{"formula": "BaIrSi2", "sg": "C2221", "xc": "r2SCAN", "ΔHf [eV per atom]": -0.74}
{"formula": "Gd2NiRu3", "sg": "R-3m, No. 166", "xc": "r2SCAN", "magnetic moment at the Gd site [Bohr magnetons]": 7.16, "magnetic moment at the Ni site [Bohr magnetons]": -0.03, "magnetic moment at the Ru site [Bohr magnetons]": -0.40}